r2SCAN predicts that YWB4 (space group No. 55) has a high-frequency dielectric constant ε∞ (r2SCAN) of 29.15. r2SCAN predicts that Ca5Si2IF (space group I4/mcm) (face: (0 0 1)) has an area-weighted mean surface energy from the Wulff construction of 0.58 J/m2, a fraction of the Wulff shape covered by the predominant {hkl} family of 39 %, an equilibrium morphology flatness of 1.69, an elongation of the equilibrium crystal shape of 1, a sphericity of the Wulff shape of 0.89 and an E_f of a 5 nm nanoparticle of -1.181 eV atom⁻¹. r2SCAN predicts that the (10-12) surface plane of Ca3SbN (space group No. 194) (remark: may be polar) has a specific surface energy of 1.1 J/m2. r2SCAN gives Ti2TaSi2 (space group No. 127) a B0 of 175 GPa. r2SCAN+U gives Co15Cr(TeO3)8F16 (space group No. 1) a theoretical Eg (with SOC) of 1.09 eV. r2SCAN gives the (100) surface plane of BiZn6InSn4O6 (space group No. 8) a non-dissociative H2O adsorption energy with the r2SCAN functional of -0.16 eV. HSE06 gives Y2MgGeO6 (space group No. 14) a theoretical smallest direct gap of 6.68 eV and a theoretical Eg (with SOC) of 6.67 eV. r2SCAN predicts that the (110) surface plane of NbW2B (space group No. 86) has a specific surface energy of 2.8 J/m2. r2SCAN+rVV10 predicts that the (201) surface plane of LiB4N4 (space group No. 12) has a specific surface energy of 0.4 J/m2. r2SCAN predicts that Ta6B4C5 (space group C2/m) has a ρ of 12.98 g/cm3, an energy relative to competing phases of 127 meV per atom, an E_coh of 7.92 eV atom⁻¹ and a DOS at EF of 0.27 per eV per atom. derived from HSE06, and from the study of doping limits (r2SCAN+rVV10, against HSE06's band edges) gives NaMg2GaTe4 (space group No. 121) a Fermi energy range ΔEF between the two doping limits of 0.94 eV. r2SCAN gives B2 IrAl (space group Pm-3m) (elements: metals) an energy cost of the most favourable interchange of two atoms of different species of 4.10 eV. r2SCAN gives SbO(PO4) (space group C2/c) a formation enthalpy of -1.9 eV atom⁻¹. r2SCAN+rVV10 predicts that BaBi2Ru8O24 (space group P21/m) has a B0 of 95 GPa. r2SCAN gives K3TeF (space group Pm-3m) a formation enthalpy of -1.9 eV atom⁻¹. r2SCAN gives TaSi2AsP3 (space group No. 62) a ρ of 4.72 g/cm3, an energy relative to competing phases of 111 meV per atom, an E_coh of 4.63 eV atom⁻¹ and a DOS at EF of 0.16 per eV per atom. r2SCAN predicts that a neutral In vacancy in bixbyite In2O3 (space group Ia-3) has a vacancy-induced change in total magnetic moment of 1 Bohr magnetons. r2SCAN+rVV10 gives ScMoAs22Te12Se24 (space group Pm) a ρ of 5.54 g/cm3, an energy relative to competing phases of 24 meV per atom, an E_coh of 3.05 eV atom⁻¹ and a DOS at EF of 0.00 per eV per atom. r2SCAN+rVV10 predicts that Cd30SnSe16S16 (space group No. 8) has a modulus of rigidity of 15 GPa and an E of 41 GPa. r2SCAN predicts that the (10-10) surface plane of SmPt4B (space group No. 191) has a specific surface energy of 1.6 J/m2. r2SCAN gives ZrGa4 (space group No. 65) a mean atomic volume of 17 Å³/atom. r2SCAN gives the (110) surface plane of Pt3AgSn6 (space group No. 139) a work function φ of 4.4 eV. HSE06 gives langasite-type Ca3Ga3TaSi2O14 a net magnetic moment μ of 0.0 μ_B/atom. r2SCAN predicts that the (0001) surface plane of Ti3AuGa2C2 (space group No. 194) has a specific surface energy of 1.1 J/m2. r2SCAN gives LaPd4B (space group No. 62) a ρ of 9.61 g/cm3, an E_coh of 5.10 eV atom⁻¹ and a DOS at EF of 0.341 per eV per atom. r2SCAN, at 300 K with vibrations predicts that Zr36Ni11BiN12 (space group Pmm2) has a phonon-corrected volume V at 300 K from the r2SCAN meta-GGA of 16.55 Å³/atom. r2SCAN predicts that the (012) surface plane of GdGa18B5N24 (space group No. 1) has a specific surface energy of 1.5 J/m2. r2SCAN predicts that LiTaW3Se2S6 (space group P63/mmc) has a B0 of 53 GPa. HSE06 gives Bi2WO6 (space group C2) a theoretical smallest direct gap of 3.90 eV and a theoretical Eg (with SOC) of 3.37 eV. r2SCAN predicts that the (103) surface plane of Co3B (space group No. 140) has a specific surface energy of 2.5 J/m2. r2SCAN predicts that SrSi4O9 (space group No. 4) has an energy relative to competing phases of 35 meV per atom. r2SCAN predicts that W7Fe8RuSi8 (space group No. 216) has a ρ of 10.26 g/cm3, an energy relative to competing phases of 159 meV per atom and an E_coh of 5.83 eV atom⁻¹.